Simulation summary

monoclinic gallium oxide, Sc<sub>Ga</sub>, lowest-energy structure taken separately for each charge / DFT-r2SCAN (remark: not checked against measurements) / defect relaxation volume for q = 0 6.1 Å³ / biaxial strain coefficient of the formation energy, (001) plane, tensile strain positive, charge state q = 0 -103 meV/% / dE_f/dε (uniaxial stress ∥ [100], tensile ε > 0, q = 0) -24 meV/%
SiI<sub>2</sub>CH<sub>3</sub>(ads) → CH<sub>3</sub>(ads) + SiI<sub>2</sub>(ads) on hexagonal MoSi<sub>2</sub>(10-11) (Si termination) / rev-vdW-DF2 / TS C···Si distance (bond cleavage) 2.19 Å / rigid-slab imaginary frequency at the first-order saddle point, given as a positive number 212 1/cm / transition-state net Bader charge of the adsorbate -0.42 e / ZPE correction to the forward barrier -0.07 eV